First-principles data

r2SCAN+rVV10 predicts that BaIrAuBi2 (space group P21/m) has a volume per atom of 26.4 Å³/atom. HSE gives Sr13Al6Si8O (space group C2/m) a calculated electronic band gap of 0.00 eV. r2SCAN+U+rVV10 gives Cs2KCu2Cl6 (space group C2/m) a magnetic moment of 0.09 μ_B/atom. r²SCAN predicts that Pd6GeSb (space group P4/mmm) has a principal EFG component Vzz at the Ge site of -1.19 ×10²¹ V/m², a Ge-site field-gradient asymmetry parameter of 0.00, a magnitude of the Ge quadrupole coupling constant of 5.65 MHz, a max. NQR freq. (Ge) of 0.942 MHz, a principal EFG component Vzz at the Sb site of 3.42 ×10²¹ V/m² and a Sb-site field-gradient asymmetry parameter of 0.00. r²SCAN gives Ti4Ni3Rh (space group R-3m) an unscreened Drude plasma energy of 3.45 eV, an energy of the lowest-lying plasmon of 14.72 eV, a solar-weighted absorptance of an optically thick sample of 42 %, a daylight transmittance of a 10 nm film of 33 %, a spectral width of the hyperbolic regime of 0.00 eV and an average imaginary part of the interband relative permittivity (800–2500 nm) of 45. r²SCAN predicts that Sc6RuRh (space group I4/mmm) has a principal EFG component Vzz at the Ru site of 0.34 ×10²¹ V/m², a Ru-site field-gradient asymmetry parameter of 0.00, a magnitude of the Ru quadrupole coupling constant of 3.82 MHz, a max. NQR freq. (Ru) of 1.15 MHz, a principal EFG component Vzz at the Rh site of 3.40 ×10²¹ V/m² and a Rh-site field-gradient asymmetry parameter of 0.00. r2SCAN + spin-orbit coupling gives C17H12BrFN2O2 (space group P-1) a spin splitting of the valence band of 0.00 meV, a valence-band spin-splitting coefficient α of 0.00 eV Å, a conduction band spin-splitting energy of 0.00 meV and a conduction-band spin-splitting coefficient α of 0.00 eV Å. r²SCAN gives Ti4CuZn (space group P4/mmm) a formation energy of -0.15 eV atom⁻¹.